1. B4 zinc oxide, palladium replacing zinc (Pd_Zn), charge 0, spin 1, about Cs symmetry, nucleus: Zn with 4 O at 1.96 to 1.99 Å, 3.12 Å from the atom with the most spin, mean of 2 alike: DFT-HSE06 (remark: the isotropic part lacks core polarization) ⁶⁷Zn HFC tensor eigenvalue of least magnitude -1.56 MHz, zinc-67 hyperfine interaction along the principal axis of intermediate coupling strength -1.80 MHz, ⁶⁷Zn A-tensor principal value (largest by magnitude) -2.24 MHz